Pt (platinum) (Fm-3m), foreign Fe atom on the (111) crystal face, unreconstructed, with the B step (close-packed, with a triangular microfacet), on the vicinal (332) surface with terraces 12.8 Å wide, one Fe per 8.3 Å of step, with Fe in place of a top-layer Pt atom in the terrace's middle
functional: DFT (PBEsol)
Fe magnetic moment: 3.2 μ_B